Computed values

| compound | space group | system | theory | isotropic surface stress f (tensile positive) [N/m] |
|---|---|---|---|---|
| Zr3Ga2 | P4/mbm | (201) surface, ending in Ga over Zr | r2SCAN | 1.4 |
| Magnéli phase V5O9 | P-1 | (10-1) surface, ending in O over O, O, O, 2 V and O | r2SCAN | 0.3 |
| (011) orthorhombic Sc3GeS2 surface | Immm | terminated by a half-occupied layer of Sc over S, Sc and Ge | r2SCAN | -0.4 |
| (110) cubic EuAl2 surface | Fd-3m | terminated by a half-occupied layer of Al over EuAl | r2SCAN | 0.3 |
| (101) tetragonal TiGa2 surface | I4_1/amd | terminated by Ga over Ga, Ga and Ti | r2SCAN | 2.4 |
| (100) tetragonal BiInTaO6 surface | P4_2nm | terminated by O over 2 O | r2SCAN | 1.3 |
| PuOsB4 | Cmmm | (110) surface, ending in 2 B over Pu | r2SCAN | 1.6 |
| (100) orthorhombic Y3Cu4Si4 surface | Immm | terminated by Y3Cu4Si4 over Y3Cu4Si4 | r2SCAN | 1.6 |
| (100) alpha-Sn surface | - | terminated by Sn over Sn | r2SCAN | 0.4 |
| (120) tetragonal Ta9VO25 surface | I-4 | terminated by O over O, O and O | r2SCAN | 1.0 |
| (100) tetragonal LaSF surface | P4/nmm | terminated by a half-occupied layer of LaSF over LaSF | r2SCAN | 0.9 |
| (010) monoclinic AgAlTeSe surface | Cc | terminated by AlSe over AgTe | r²SCAN+rVV10 | 0.7 |
| (001) orthorhombic EuPdTl2 surface | Cmcm | terminated by Tl over EuPd | r2SCAN | 1.2 |
| Ti5CN4 | Immm | (010) surface, ending in Ti5CN4 over Ti5CN4 | r2SCAN | 4.2 |
| (001) chalcopyrite ZnGeAs2 surface | - | terminated by a half-occupied layer of As over ZnGe | r2SCAN | 0.9 |
| Ag5Pb2O6 | P-31m | (0001) surface, ending in half a plane of Pb over 3 O | r2SCAN | 1.0 |